DFT results

According to r2SCAN+rVV10, Y6Bi5Se in C2/m has an Y 4d projected DOS at the Fermi level (states/eV per Y atom) of 0.33, a Bi 6s projected DOS at the Fermi level (states/eV per Bi atom) of 0.001, a Bi 6p projected DOS at the Fermi level (states/eV per Bi atom) of 0.062 and a Se 4p projected DOS at the Fermi level (states/eV per Se atom) of 0.032.
According to r2SCAN, tetragonal YAuSb₂ in #129 has an Y 4d projected DOS at the Fermi level (states/eV per Y atom) of 0.26, an Au 5d projected DOS at the Fermi level (states/eV per Au atom) of 0.072, a Sb 5s projected DOS at the Fermi level (states/eV per Sb atom) of 0.029 and a Sb 5p projected DOS at the Fermi level (states/eV per Sb atom) of 0.38.
At the r2SCAN+rVV10 level, rhombohedral NaSc₃Cl₈ in #166 shows a Sc 3d projected DOS at the Fermi level (states/eV per Sc atom) of 0.88 and a Cl 3p projected DOS at the Fermi level (states/eV per Cl atom) of 0.032.
At the r2SCAN level, tetragonal Ca₂YPt₄Ge₃ in #115 shows a Ca 3d projected DOS at the Fermi level (states/eV per Ca atom) of 0.30, an Y 4d projected DOS at the Fermi level (states/eV per Y atom) of 0.50, a Pt 5d projected DOS at the Fermi level (states/eV per Pt atom) of 0.32, a Ge 4s projected DOS at the Fermi level (states/eV per Ge atom) of 0.046 and a Ge 4p projected DOS at the Fermi level (states/eV per Ge atom) of 0.42.
According to r2SCAN, tetragonal ScMg₄Ga₅ in #123 has a Sc 3d projected DOS at the Fermi level (states/eV per Sc atom) of 1.00, a Ga 4s projected DOS at the Fermi level (states/eV per Ga atom) of 0.089 and a Ga 4p projected DOS at the Fermi level (states/eV per Ga atom) of 0.36.
According to r2SCAN, YbNiH3 in Pm-3m has an Yb 5d projected DOS at the Fermi level (states/eV per Yb atom) of 0.28, an Yb 4f projected DOS at the Fermi level (states/eV per Yb atom) of 1.28, a Ni 3d projected DOS at the Fermi level (states/eV per Ni atom) of 0.43 and a H 1s projected DOS at the Fermi level (states/eV per H atom) of 0.043.
At the r2SCAN level, tetragonal LaRhPdSnAs in #129 shows an As 4s projected DOS at the Fermi level (states/eV per As atom) of 0.055 and an As 4p projected DOS at the Fermi level (states/eV per As atom) of 0.19.
According to r2SCAN+rVV10, monoclinic BiSn₄TeSe₂ in #10 has a Se 4p projected DOS at the Fermi level (states/eV per Se atom) of 0.40.
At the r2SCAN level, monoclinic Ca₈NiIn₂ in #12 shows a Ca 3d projected DOS at the Fermi level (states/eV per Ca atom) of 0.49, a Ni 3d projected DOS at the Fermi level (states/eV per Ni atom) of 0.25, an In 5s projected DOS at the Fermi level (states/eV per In atom) of 0.015 and an In 5p projected DOS at the Fermi level (states/eV per In atom) of 0.62.
At the r2SCAN level, tetragonal HfPt₅As in #123 shows a Hf 5d projected DOS at the Fermi level (states/eV per Hf atom) of 0.17, a Pt 5d projected DOS at the Fermi level (states/eV per Pt atom) of 0.29, an As 4s projected DOS at the Fermi level (states/eV per As atom) of 0.095 and an As 4p projected DOS at the Fermi level (states/eV per As atom) of 0.34.
According to r2SCAN, orthorhombic PuReB₄ in #55 has a Pu 6d projected DOS at the Fermi level (states/eV per Pu atom) of 0.093, a Pu 5f projected DOS at the Fermi level (states/eV per Pu atom) of 0.90, a Re 5d projected DOS at the Fermi level (states/eV per Re atom) of 0.38 and a B 2p projected DOS at the Fermi level (states/eV per B atom) of 0.039.
According to r2SCAN, tetragonal HfGa₂Al₃ in #115 has a Hf 5d projected DOS at the Fermi level (states/eV per Hf atom) of 0.49, a Ga 4s projected DOS at the Fermi level (states/eV per Ga atom) of 0.050, a Ga 4p projected DOS at the Fermi level (states/eV per Ga atom) of 0.22 and an Al 3p projected DOS at the Fermi level (states/eV per Al atom) of 0.16.
At the r2SCAN level, orthorhombic SrCuSn in #44 shows a Sr 4d projected DOS at the Fermi level (states/eV per Sr atom) of 0.35, a Cu 3d projected DOS at the Fermi level (states/eV per Cu atom) of 0.12, a Sn 5s projected DOS at the Fermi level (states/eV per Sn atom) of 0.020 and a Sn 5p projected DOS at the Fermi level (states/eV per Sn atom) of 0.58.
At the r2SCAN level, LaY2Sc2 in P4/mbm shows a La 5d projected DOS at the Fermi level (states/eV per La atom) of 0.74, a La 4f projected DOS at the Fermi level (states/eV per La atom) of 0.13, an Y 4d projected DOS at the Fermi level (states/eV per Y atom) of 0.88 and a Sc 3d projected DOS at the Fermi level (states/eV per Sc atom) of 1.03.
According to r2SCAN, rhombohedral SrAg₃Ga₃ in #166 has a Sr 4d projected DOS at the Fermi level (states/eV per Sr atom) of 0.39, an Ag 4d projected DOS at the Fermi level (states/eV per Ag atom) of 0.035, a Ga 4s projected DOS at the Fermi level (states/eV per Ga atom) of 0.046 and a Ga 4p projected DOS at the Fermi level (states/eV per Ga atom) of 0.24.
At the r2SCAN level, Ta2Nb3W2 in C2/m shows a Ta 5d projected DOS at the Fermi level (states/eV per Ta atom) of 0.94, a Nb 4d projected DOS at the Fermi level (states/eV per Nb atom) of 0.94 and a W 5d projected DOS at the Fermi level (states/eV per W atom) of 0.65.
According to r2SCAN, Ni3Ru2Ir4 in C2/m has a Ni 3d projected DOS at the Fermi level (states/eV per Ni atom) of 1.09, a Ru 4d projected DOS at the Fermi level (states/eV per Ru atom) of 1.07 and an Ir 5d projected DOS at the Fermi level (states/eV per Ir atom) of 0.91.
According to r2SCAN, Sr2YS3 in P-3m1 has a Sr 4d projected DOS at the Fermi level (states/eV per Sr atom) of 0.20, an Y 4d projected DOS at the Fermi level (states/eV per Y atom) of 0.81 and a S 3p projected DOS at the Fermi level (states/eV per S atom) of 0.036.
According to r2SCAN, rhombohedral Sc₄Rh₂PdZn in #166 has a Sc 3d projected DOS at the Fermi level (states/eV per Sc atom) of 0.50, a Rh 4d projected DOS at the Fermi level (states/eV per Rh atom) of 0.40, a Pd 4d projected DOS at the Fermi level (states/eV per Pd atom) of 0.21 and a Zn 3d projected DOS at the Fermi level (states/eV per Zn atom) of 0.010.
According to r2SCAN, Sc4Zn2In5 in P2/m has a Sc 3d projected DOS at the Fermi level (states/eV per Sc atom) of 1.11, a Zn 3d projected DOS at the Fermi level (states/eV per Zn atom) of 0.022, an In 5s projected DOS at the Fermi level (states/eV per In atom) of 0.033 and an In 5p projected DOS at the Fermi level (states/eV per In atom) of 0.30.
According to r2SCAN, CaPd5Sn in P4/mmm has a Ca 3d projected DOS at the Fermi level (states/eV per Ca atom) of 0.25, a Pd 4d projected DOS at the Fermi level (states/eV per Pd atom) of 0.13, a Sn 5s projected DOS at the Fermi level (states/eV per Sn atom) of 0.095 and a Sn 5p projected DOS at the Fermi level (states/eV per Sn atom) of 0.37.
At the r2SCAN level, La2NiAu3Ge4 in P-4m2 shows a La 5d projected DOS at the Fermi level (states/eV per La atom) of 0.61, a La 4f projected DOS at the Fermi level (states/eV per La atom) of 0.097, a Ni 3d projected DOS at the Fermi level (states/eV per Ni atom) of 0.78, an Au 5d projected DOS at the Fermi level (states/eV per Au atom) of 0.11, a Ge 4s projected DOS at the Fermi level (states/eV per Ge atom) of 0.056 and a Ge 4p projected DOS at the Fermi level (states/eV per Ge atom) of 0.36.
According to r2SCAN, Ca3Mg2Pd3 in P63/mcm has a Ca 3d projected DOS at the Fermi level (states/eV per Ca atom) of 0.39 and a Pd 4d projected DOS at the Fermi level (states/eV per Pd atom) of 0.10.
According to r2SCAN, tetragonal In₉Ga₂Sn in #123 has an In 5s projected DOS at the Fermi level (states/eV per In atom) of 0.14, an In 5p projected DOS at the Fermi level (states/eV per In atom) of 0.26, a Ga 4s projected DOS at the Fermi level (states/eV per Ga atom) of 0.12, a Ga 4p projected DOS at the Fermi level (states/eV per Ga atom) of 0.32, a Sn 5s projected DOS at the Fermi level (states/eV per Sn atom) of 0.096 and a Sn 5p projected DOS at the Fermi level (states/eV per Sn atom) of 0.42.